{"formula": "β-Si3N4", "case": "Sb-for-Si substitution", "xc": "r2SCAN meta-GGA", "nearest-neighbour distance d_NN of Sb (neighbour: N), charge -1 [Å]": 2.04, "distance of the Sb atom from the lattice site, charge -1 [Å]": 1.70, "nearest-neighbour distance d_NN of Sb (neighbour: N), charge -2 [Å]": 2.08, "distance of the Sb atom from the lattice site, charge -2 [Å]": 1.86, "nearest-neighbour distance d_NN of Sb (neighbour: N), charge -3 [Å]": 2.12, "distance of the Sb atom from the lattice site, charge -3 [Å]": 1.99}
{"formula": "ordered Sc0.125Al0.875N", "sg": "Cm", "case": "Sb-for-Al substitution, an ordered alloy, on the 2a site with 4 N neighbours at a mean 1.91 Å", "xc": "HSE06 hybrid DFT", "nearest-neighbour distance d_NN of Sb (neighbour: N), charge -2 [Å]": 2.17, "distance of the Sb atom from the lattice site, charge -2 [Å]": 0.41}